Simulation summary

TiNiIr₂ (110) surface in P4/mmm, spin-unpolarized
functional: r²SCAN
surface energy: 2.90 J/m²